Calculated properties

HfPtS2Se2 [#6]
functional: optB88-vdW
enthalpy of formation: -1.01 eV atom⁻¹